DFT results

According to r²SCAN, Cu substituting for Mn in MnFe2Si in Fm-3m (1 in 8) (remark: doubtful: the average over energy may be far from the value at the Fermi level itself, and can even change the other way) has a DOS near EF (about ±0.4 eV) of 0.729 states/eV per atom.
According to HSE03, ordered Sr₀.₅Ba₀.₅TiO₃ in P4/mmm has a calculated band gap Eg of 3.04 eV. Experiment gives Sr0.5Ba0.5TiO3 (alloy, Pm-3m) an optical gap of 3.2 eV (film, spin-coated at 8000 rpm on Si(100), annealed 850 C, reflectance Tauc plot).
At the r2SCAN+rVV10 level, a neutral Ni vacancy in MgLa2Ni2 in P4/mbm (30-atom cell) shows a DOS near EF (about ±0.4 eV) of 0.718 states/eV per atom.
According to rVV10, Va_Pd⁰ in IrPt₂PdSi₄ in Pm (biaxially strained by +2% in the (001) plane (ordered-cell indices), supercell of 32 atoms) has a DOS near EF (about ±0.4 eV) of 0.259 states/eV per atom.